DFT results

Within PBEsol, the (110) face of Fe₅Pt₃PdNi [P4mm, No. 99] (7.5 Å film) is found to have a density of states N(E) averaged over approximately EF ± 0.2 eV of 1.038 states/eV per atom, a spin polarisation in the vicinity of the Fermi level of -58.70 % and a largest single-site spin moment (m_max) of 3.154 μB.
Within PBEsol, the (100) face of CaCu₂Al₂ [I4/mmm, No. 139] (8.3 Å film) (remark: doubtful) is found to have a density of states N(E) averaged over approximately EF ± 0.2 eV of 0.532 states/eV per atom.
Within r2SCAN, the (10-11) face of Au₂AgSn₄ [R-3m, No. 166] (7.8 Å film) is found to have a density of states N(E) averaged over approximately EF ± 0.2 eV of 0.339 states/eV per atom.
Within r2SCAN+SOC, the (110) face of MgTi₂Nb [P4/mmm, No. 123] (4.7 Å film) is found to have a density of states N(E) averaged over approximately EF ± 0.2 eV of 1.370 states/eV per atom.
Within PBEsol, the (001) surface of La5RuTe4 [I4/m] (12.8 Å film) is found to have a density of states N(E) averaged over approximately EF ± 0.2 eV of 0.783 states/eV per atom.
Within HSE06, the (110) face of NiAu₄Cu₅ [P4/mmm, No. 123] (6.2 Å film) is found to have a density of states N(E) averaged over approximately EF ± 0.2 eV of 0.280 states/eV per atom.
The (010) surface of LaCo2Ga5 [Immm] (13.7 Å film) was studied in r2SCAN, where its density of states N(E) averaged over approximately EF ± 0.2 eV equals 0.477 states/eV per atom.
The (100) face of CaNiAgGe [P4/nmm, No. 129] (9.8 Å film) was studied in PBEsol, where its density of states N(E) averaged over approximately EF ± 0.2 eV equals 0.554 states/eV per atom.
The (110) face of ordered CoGa₀.₈Al₀.₂ [P4/mmm, No. 123] (8.0 Å film) was studied in HSE06, where its density of states N(E) averaged over approximately EF ± 0.2 eV equals 0.382 states/eV per atom.
The (11-20) surface of GeSi5C2 [P3m1] (8.4 Å film) was studied in WC, where its density of states N(E) averaged over approximately EF ± 0.2 eV equals 0.116 states/eV per atom.
A two-dimensional crystal of Hf₂VS₄Te₂ [C2/m, No. 12] (2 layers) was studied in HSE06+D3(BJ) (remark: doubtful), where its density of states N(E) averaged over approximately EF ± 0.2 eV equals 0.169 states/eV per atom.
Within HSE12s, the (100) face of YIrSi₃ [I4mm, No. 107] (4.2 Å film) is found to have a density of states N(E) averaged over approximately EF ± 0.2 eV of 0.493 states/eV per atom.
Within PBEsol, the (001) face of FeNi₂ [Cmcm, No. 63] (3.5 Å film) is found to have a density of states N(E) averaged over approximately EF ± 0.2 eV of 1.224 states/eV per atom, a spin polarisation in the vicinity of the Fermi level of -65.81 % and a largest single-site spin moment (m_max) of 2.915 μB.
The (110) face of AuCu [I4₁/amd, No. 141] (12.0 Å film) was studied in HSE06, where its density of states N(E) averaged over approximately EF ± 0.2 eV equals 0.215 states/eV per atom.
Within r2SCAN+SOC, the (110) face of Fr₂NbBr₆ [Fm-3m, No. 225] (11.4 Å film) is found to have a density of states N(E) averaged over approximately EF ± 0.2 eV of 1.308 states/eV per atom.
Within r2SCAN+SOC, the (101) face of Ca₄SnP [P4/mmm, No. 123] (4.1 Å film) is found to have a density of states N(E) averaged over approximately EF ± 0.2 eV of 0.652 states/eV per atom.